DFT results

[B3LYP-D4/C-PCM] 2nd TS of Si-N scission in SiCN wet etching (etchant HF, water solvent, cluster model SiF3-NHSi(CH3)3), 3 further explicit waters, etchant at 1 mol/L, associative path; at this point: H transfer: Si–N(leaving group) distance = 1.769 Å, imag. freq. (abs. value) = 645 cm⁻¹
[B3LYP-D4/C-PCM] the second transition state in the aqueous cleavage of the Si-N bond of SiF3-NHCH3 (a cluster model of SiCN) by water (helped by H3PO4), 3 further explicit waters, etchant at 1 mol/L, associative path; at this point: 2 H transfers: Si–N(leaving group) distance = 1.741 Å, imag. freq. (abs. value) = 429 cm⁻¹
[B3LYP-D4/C-PCM] TS1 (aqueous Si–N cleavage by H2PO4⁻, Si(CH3)(NH2)2-NHSiH3 cluster model of SiCN), 3 further explicit waters, etchant at 1 mol/L, associative path; at this point: Si-O forms: Si–N(leaving group) distance = 1.729 Å, imag. freq. (abs. value) = 83 cm⁻¹, interatomic distance r(Si-O) for the developing bond = 2.204 Å, attack angle relative to the bond to the leaving group = 78 deg
[B3LYP-D4/C-PCM] the third intermediate in the aqueous cleavage of the Si-N bond of Si(NHSiH3)2(OH)-NHSiH3 (a cluster model of silicon nitride) by HF with HCl, 3 further explicit waters, etchant at 1 mol/L, its parts already together, associative path; at this point: adduct: Si–N(leaving group) distance = 1.856 Å, length of the new Si-F bond = 1.717 Å, angle between the newly formed bond and the leaving-group bond = 89 deg
[B3LYP-D4/C-PCM] first TS of Si-N bond scission by the HF2⁻ ion in aqueous solution (Si(NH2)3-NH2 cluster model of silicon nitride), 4 further explicit waters, etchant at 1 mol/L, associative path; at this point: Si-F forms: Si–N(leaving group) distance = 1.845 Å, imag. freq. (abs. value) = 158 cm⁻¹, interatomic distance r(Si-F) for the developing bond = 2.371 Å, attack angle relative to the bond to the leaving group = 76 deg
[B3LYP-D4/C-PCM] fourth transition state in the aqueous cleavage of the Si-N bond of Si(NHSiH3)(NH2)2-NHSiH3 (a cluster model of silicon nitride) by two HF, 3 further explicit waters, etchant at 1 mol/L, its parts already together, associative path; at this point: H transfer: Si–N(leaving group) distance = 1.908 Å, imag. freq. (abs. value) = 757 cm⁻¹
[B3LYP-D4/C-PCM] the fourth transition state in the aqueous cleavage of the Si-N bond of SiF3-NHSiF3 (a cluster model of silicon nitride) by H3PO4, 3 further explicit waters, etchant at 1 mol/L, associative path; at this point: Si-N breaks and H transfer: Si–N(leaving group) distance = 3.286 Å, imag. freq. (abs. value) = 39 cm⁻¹
[B3LYP-D4/C-PCM] fourth intermediate in the aqueous cleavage of the Si-N bond of SiF3-NHCH3 (a cluster model of SiCN) by water (helped by H3PO4), 3 further explicit waters, etchant at 1 mol/L, associative path; at this point: adduct: Si–N(leaving group) distance = 1.920 Å, length of the new Si-O bond = 1.661 Å, angle between the newly formed bond and the leaving-group bond = 89 deg
[B3LYP-D4/C-PCM] fifth transition state in the aqueous cleavage of the Si-N bond of SiF3-NHSiF3 (a cluster model of silicon nitride) by water (helped by H3PO4), 3 further explicit waters, etchant at 1 mol/L, associative path; at this point: Si-O breaks and H transfer: Si–N(leaving group) distance = 1.913 Å, imag. freq. (abs. value) = 35 cm⁻¹
[B3LYP-D4/C-PCM] IM3 in the aqueous-phase attack of HF on the Si-N bond of SiF3-N(SiH3)2 (Si₃N₄ cluster model), 1 further explicit water, etchant at 1 mol/L, associative path; at this point: adduct: Si–N(leaving group) distance = 1.985 Å, length of the new Si-O bond = 1.943 Å, angle between the newly formed bond and the leaving-group bond = 86 deg
[B3LYP-D4/C-PCM] second transition state in the aqueous cleavage of the Si-N bond of SiF3-N(SiH3)2 (a cluster model of silicon nitride) by acetic acid, 3 further explicit waters, etchant at 1 mol/L, associative path; at this point: H transfer: Si–N(leaving group) distance = 1.732 Å, imag. freq. (abs. value) = 434 cm⁻¹
[B3LYP-D4/C-PCM] second intermediate in the aqueous cleavage of the Si-N bond of Si(NH2)(OH)2-N(SiH3)2 (a cluster model of silicon nitride) by HF with HCl, 3 further explicit waters, etchant at 1 mol/L, its parts already together, associative path; at this point: adduct: Si–N(leaving group) distance = 1.996 Å, length of the new Si-F bond = 1.640 Å, angle between the newly formed bond and the leaving-group bond = 87 deg